DFT results

Compound & Symmetry & Method & Remark & Result \\
\hline
CoPt & Pmma & PBEsol & - & intraband plasma frequency ω$_{p}$ (isotropic average) 6.250 eV; product of resistivity and electron mean free path, averaged over directions 6.389 10⁻¹⁶ Ω m²; Poisson's ratio (Voigt–Reuss–Hill average) 0.337; polycrystalline longitudinal sound velocity 4.790 km/s; polycrystalline transverse sound velocity 2.378 km/s; Debye temperature from elastic constants 338.6 K \\
Li2InPb & Fm-3m & PBE & - & intraband plasma frequency ω$_{p}$ (isotropic average) 7.854 eV; product of resistivity and electron mean free path, averaged over directions 10.01 10⁻¹⁶ Ω m² \\
In3N2P & P3m1 & PBEsol & doubtful & intraband plasma frequency ω$_{p}$ (isotropic average) 1.807 eV; bare c-axis plasma frequency ω$_{p}$,c 1.291 eV; ρλ along the c-axis 123.8 10⁻¹⁶ Ω m² \\
PtCu3 & Pm-3m & PBEsol & - & intraband plasma frequency ω$_{p}$ (isotropic average) 6.649 eV; product of resistivity and electron mean free path, averaged over directions 8.651 10⁻¹⁶ Ω m²; Poisson's ratio (Voigt–Reuss–Hill average) 0.352; polycrystalline longitudinal sound velocity 4.679 km/s; polycrystalline transverse sound velocity 2.235 km/s; Debye temperature from elastic constants 323.7 K \\